Computed values

intermetallic TiIrCoCu (No. 47) by mBEEF → density of electronic states g(E) within roughly 0.2 eV on either side of the Fermi level 0.394 states/eV per atom, average band velocity magnitude at E_F 4.312 10⁵ m/s, spin polarisation in the vicinity of the Fermi level -39.46 %, max. atomic spin moment m_s 1.405 μ_B
NbV4Co5 (P4/mmm) by DFT-LDA → density of electronic states g(E) within roughly 0.2 eV on either side of the Fermi level 1.199 states/eV per atom
barium lead cobalt germanide BaPbCoGe2 (No. 107), in the BaPbRhGe2 lattice by r²SCAN → density of electronic states g(E) within roughly 0.2 eV on either side of the Fermi level 0.582 states/eV per atom
intermetallic MnIr2Al3 (No. 123), (110) biaxial strain, ε = -3.6% by PBEsol+SOC → density of electronic states g(E) within roughly 0.2 eV on either side of the Fermi level 0.420 states/eV per atom, max. atomic spin moment m_s 1.417 μ_B, magnitude of the largest atomic orbital magnetic moment 0.014 μ_B
Ge1 Pt1 Si1 Ti1 (No. 31) by DFT-LDA → density of electronic states g(E) within roughly 0.2 eV on either side of the Fermi level 0.490 states/eV per atom
Pt1 S2 Te2 Ti1 (No. 10) by vdW-DF-cx → density of electronic states g(E) within roughly 0.2 eV on either side of the Fermi level 0.405 states/eV per atom
Ti5Ir3 (Im-3m) by LDA+SOC → density of electronic states g(E) within roughly 0.2 eV on either side of the Fermi level 0.972 states/eV per atom
Ge3 Ni2 Pd1 Pt1 Si1 (No. 6), -2.4% [001] uniaxial strain by rSCAN → density of electronic states g(E) within roughly 0.2 eV on either side of the Fermi level 0.292 states/eV per atom
ZrTe (P63/mmc), on the lattice of TiTe by r²SCAN → density of electronic states g(E) within roughly 0.2 eV on either side of the Fermi level 0.461 states/eV per atom, average band velocity magnitude at E_F 3.351 10⁵ m/s
Ag2 Hg1 Pb1 S2 Te2 (No. 5), +2% [010] uniaxial strain by r²SCAN → density of electronic states g(E) within roughly 0.2 eV on either side of the Fermi level 0.170 states/eV per atom, E(ε) − E(0) 0.669 meV/atom, σ (uniaxial, tension positive) 0.374 GPa
zirconium nitride (ZrN) (No. 194) by r²SCAN (remark: doubtful: the k-mesh, or the interpolation on it, may be too coarse) → density of electronic states g(E) within roughly 0.2 eV on either side of the Fermi level 0.270 states/eV per atom, average band velocity magnitude at E_F 4.861 10⁵ m/s
intermetallic PtCu3 (No. 221) by GGA-PBEsol → density of electronic states g(E) within roughly 0.2 eV on either side of the Fermi level 0.474 states/eV per atom
InAlPSb (P21/m), -2% biaxial strain in the (001) plane by GGA-PBEsol → density of electronic states g(E) within roughly 0.2 eV on either side of the Fermi level 0.289 states/eV per atom, mean in-plane stress (negative in compression) -2.543 GPa
Ge2 Pb2 Si1 (No. 160) by TASK → density of electronic states g(E) within roughly 0.2 eV on either side of the Fermi level 0.251 states/eV per atom
Na2Sc2As2O (I4/mmm), +2.4% uniaxial strain along [001] by GGA-PBEsol → density of electronic states g(E) within roughly 0.2 eV on either side of the Fermi level 0.099 states/eV per atom, E(ε) − E(0) 2.254 meV/atom, σ (uniaxial, tension positive) 1.596 GPa
intermetallic Ca2PdZn2 (No. 71) by HSE → density of electronic states g(E) within roughly 0.2 eV on either side of the Fermi level 0.460 states/eV per atom
SrCuSe2 (Cmcm), +2.4% biaxial strain in the (001) plane by AM05 → density of electronic states g(E) within roughly 0.2 eV on either side of the Fermi level 0.147 states/eV per atom
magnesium yttrium nickel silicide MgY2Ni4Si3 (No. 115), (110) biaxial strain, ε = +1% by DFT-LDA → density of electronic states g(E) within roughly 0.2 eV on either side of the Fermi level 0.668 states/eV per atom
intermetallic Fe8Hg (No. 139) by vdW-DF2 → density of electronic states g(E) within roughly 0.2 eV on either side of the Fermi level 0.870 states/eV per atom, spin polarisation in the vicinity of the Fermi level -18.71 %, max. atomic spin moment m_s 2.450 μ_B
intermetallic Au2AgSn (No. 123) by AM05+SOC → density of electronic states g(E) within roughly 0.2 eV on either side of the Fermi level 0.285 states/eV per atom
Pd2BiTe (P-6m2) by r2SCAN+D3(BJ)-ATM+SOC → density of electronic states g(E) within roughly 0.2 eV on either side of the Fermi level 0.508 states/eV per atom, average band velocity magnitude at E_F 5.566 10⁵ m/s
Cd1 Pb2 S1 Se2 (No. 107), (001) biaxial strain, ε = -1.6% by GGA-PBEsol → density of electronic states g(E) within roughly 0.2 eV on either side of the Fermi level 0.066 states/eV per atom, E(ε) − E(0) 6.137 meV/atom, mean in-plane stress (negative in compression) -2.353 GPa
Hf1 S3 Se1 W1 (No. 160) by HISS → density of electronic states g(E) within roughly 0.2 eV on either side of the Fermi level 0.162 states/eV per atom
V5RhGa2 (P-4m2) by GGA-PBEsol → density of electronic states g(E) within roughly 0.2 eV on either side of the Fermi level 0.688 states/eV per atom
MgSc3O (Cmmm) by r²SCAN → density of electronic states g(E) within roughly 0.2 eV on either side of the Fermi level 0.570 states/eV per atom, relative energy vs. the Pm-3m polymorph 18.63 meV/atom
anti-CdI2-type tantalum hemicarbide by rev-vdW-DF2 → density of electronic states g(E) within roughly 0.2 eV on either side of the Fermi level 0.247 states/eV per atom
magnesium boride Mg2B3 (No. 12) by r²SCAN → density of electronic states g(E) within roughly 0.2 eV on either side of the Fermi level 0.398 states/eV per atom
D019 Fe3Ga, (0001) biaxial strain, ε = -2% by r²SCAN (remark: doubtful: the average over energy may be far from the value at the Fermi level itself, and can even change the other way) → density of electronic states g(E) within roughly 0.2 eV on either side of the Fermi level 0.451 states/eV per atom
intermetallic NiAgGa4 (No. 123), -2% [001] uniaxial strain by r²SCAN → density of electronic states g(E) within roughly 0.2 eV on either side of the Fermi level 0.325 states/eV per atom, σ (uniaxial, tension positive) -0.994 GPa
Nb1 Re2 S2 Se4 (No. 156) by GGA-PBEsol → density of electronic states g(E) within roughly 0.2 eV on either side of the Fermi level 0.879 states/eV per atom
magnesium indium phosphide MgIn2P2 (No. 194) by WC → density of electronic states g(E) within roughly 0.2 eV on either side of the Fermi level 0.063 states/eV per atom
ZrTiSi (P4/nmm) by DFT-LDA → density of electronic states g(E) within roughly 0.2 eV on either side of the Fermi level 0.685 states/eV per atom